Computed values

compound  symmetry  system  method  remark  result
cubic MgO₂  -  phosphorus at the oxygen position  r2SCAN, against HSE06's band edges  -  acceptor ionisation energy (E_A − E_V) 2.17 eV; trap depth of the deepest defect level, relative to the nearest band edge 2.17 eV; defect PL peak position 2.94 eV; classical energy barrier to non-radiative capture at the defect 1.75 eV
Be₂Ge₂As₃P  C2, #5  manganese at the germanium position  r2SCAN, against HSE06's band edges  -  acceptor ionisation energy (E_A − E_V) 0.25 eV; trap depth of the deepest defect level, relative to the nearest band edge 0.36 eV
Mg3CdSe4  P-43m  K on Mg's site  r2SCAN+rVV10, against HSE06's band edges  -  acceptor ionisation energy (E_A − E_V) 1.23 eV; trap depth of the deepest defect level, relative to the nearest band edge 1.23 eV
HgMgSeS  R3m, #160  nitrogen at the selenium position  a hydrogen-like model (on r2SCAN+rVV10's band mass)  a hydrogen-like estimate  acceptor ionisation energy (E_A − E_V) 0.06 eV; trap depth of the deepest defect level, relative to the nearest band edge 0.06 eV